First-principles data

With HSE06 on r2SCAN geometries, we obtain for a Zn atom (bonded to 4 O; 2.41 Å from the defect) at interstitial H (charge -1; as a hydroxyl; nearest metals Zn at 2.4 Å, Zn at 2.4 Å, Zn at 2.4 Å, Ga at 2.6 Å and In at 2.7 Å) in In-Ga-Zn oxide (amorphous, 5:1:6 metal atomic ratio) (remark: such values missed their lab check; a learned potential made the glass; it may ionize in a larger cell; metals trap two of the electrons, and in HSE06 such forms are almost never as stable as charge +1; includes a lasting rearrangement of the glass) a ⁶⁷Zn quadrupole coupling C_Q (eQV_zz/h) of -17.6 MHz.
With r2SCAN+rVV10, we obtain for the band of the Si-Cl stretch of Cl bonded to Si (one mode per cell) at the reacting site before the step Cl* + H* → HCl(g) (at two bonded surface atoms (Si-Cl and Ge-H)) on otherwise H-saturated Si(110) surface (1.3 nm² surface cell) (remark: not checked against measurements) an IR band intensity per simulation cell (electric field along the surface normal) of 15 km/mol.
Calculations on the reaction HfCpCl3* + H* → HfCl3* + CpH* on Hf/N-terminated HfN(100) with r2SCAN+rVV10//rev-vdW-DF2 (remark: the same calculation in rev-vdW-DF2 missed its lab check; the saddle is only one stage's, and another may be higher; DFT didn't follow the whole path) yield an activation energy relative to the separately adsorbed reactants of 1.71 eV.
With HSE, we obtain for a Li atom occupying an Al lattice site in monoclinic Al$_{7}$InN$_{8}$ (space group Cm) (ordered alloy, Wyckoff position 2a, coordinated by 4 N at an average distance of 1.91 Å) (remark: a lower state may be missing) a free-to-bound emission linewidth at room temperature (electron capture in charge state -1) of 0.60 eV.
Calculations on an N atom (in NH2; bonded to 2 H, and to 2 Pt of the surface) of the adsorbed product of the step NH3 → NH2* + H* (NH3 dissociates at a bond to H) on pristine platinum (111) substrate (surface coverage 0.94 nm⁻²) with PBEsol ΔSCF on r2SCAN+rVV10 geometries (remark: not checked against measurements; the program warned about the relaxation's electronic state; the product may have lower forms) yield a shift in N 1s core ionisation energy (binding energy plus adsorbate-free surface work function) relative to nitrogen attached to 3 H in NH$_{3}$ gas of -1.22 eV.
With PBE0-D3(BJ)/SMD//B3LYP-D4 with no outer waters and a literature proton hydration energy, we obtain for the aqueous half-reaction [Cu(HO2)(H2O)5]²⁺ + e⁻ ⇌ [Cu(HO2)(H2O)4]⁺ + H2O (ligand, in any protonation state: peroxide) (remark: the same calculation in ωB97M-V/SMD missed its lab check; the method's mean absolute error on like measurements is 0.38 V; a ligand is largely a radical, so the oxidation state is only formal) a standard electrode potential vs SHE of 1.35 V.
With r2SCAN+rVV10, we obtain for one HF molecule in SiOₓ glass (x = 1.5, simulated as Si$_{44}$O$_{66}$) (at one cell's bottleneck, in a ring of 14 Si and 12 O atoms, centred 3.04 Å from the nearest atom of the undisturbed glass, closest contact H to O 2.68 Å, at the transition state) (remark: the glass is a bond-switching model; a lower path may be missing) a molecular Bader charge of -0.01 e, an intramolecular bond distance of 0.932 Å, a maximum host-atom displacement of 0.05 Å and an energy cost of deforming the glass of 0.02 eV.
With vdW-DF2, we obtain for SiMe3(NMe2) adsorbed on bare ZrN(100) (not dissociated, surface concentration 0.73E14 cm-2) a shortest N-Zr bond length between adsorbate and surface of 2.82 Å.
With HSE, we obtain for an O vacancy close to the interface of a HfO$_{2}$/SiO$_{2}$ gate stack on Si$_{0.5}$Ge$_{0.5}$(001) biaxially strained to match Si (0.3 Å into the Si0.5Ge0.5 from interface 1, the upper (001) face of Si0.5Ge0.5 against SiO2, total charge 0, reaction: Si-Si + HF → Si-F + H-Si) (remark: one path at one site in one model; an end point may not be fully relaxed; more than one step, with one saddle converged; not checked against measurements) an E$_{a}$ (forward) of 1.14 eV and an activation energy of the reverse reaction of 1.82 eV.
Calculations on an O atom (bonded to 2 Ga and 2 Zn; 3.74 Å from the defect) at interstitial H (charge -1; as a hydroxyl; nearest metals Ga at 2.5 Å, Zn at 2.6 Å, Zn at 2.8 Å, Zn at 2.8 Å and Ga at 3.1 Å) in amorphous ternary oxide containing gallium and zinc in a mole ratio of 1 to 1 with LAK on r2SCAN geometries (remark: such values missed their lab check; a learned potential made the glass; metals trap two of the electrons; includes a lasting rearrangement of the glass; the sign means little, as η is near 1) yield a C_Q(¹⁷O) of 1.72 MHz.
Calculations on an O atom (bonded to 3 In and 1 Zn; 3.14 Å from the defect) at an O vacancy with one H 3.0 Å away (charge -1; as H on metal; the missing O was bonded to 1 In, 1 Ga and 1 Zn; the metals nearest to the vacant site are Zn at 1.6 Å, In at 2.0 Å, Ga at 2.5 Å, Zn at 3.1 Å and Zn at 3.5 Å) in amorphous phase of InGaZnO$_{4}$ (270 K/ps quench) with r²SCAN (remark: such values missed their lab check; a learned potential made the glass; it may ionize in a larger cell; metals trap two of the electrons, and in HSE06 such forms are almost never as stable as charge +1; includes a lasting rearrangement of the glass) yield a C_Q(¹⁷O) of 1.29 MHz and an asymmetry parameter of the nuclear quadrupole interaction of 0.18.
With r2SCAN+rVV10//rev-vdW-DF2, we obtain for Ta(CH$_{3}$O)$_{5}$(NH) adsorbed on the N-terminated (10$\bar{1}$1) surface of ε-TaN (remark: the same calculation in rev-vdW-DF2 missed its lab check) an E$_{form}$ (ref. Ta(s), CH$_{4}$(g), H$_{2}$O(g), NH$_{3}$(g), H$_{2}$(g)) of -3.53 eV.